Computed values

At the r2SCAN level, CuFeCl3Br [P1] shows a volume of 26.3 Å³ per atom.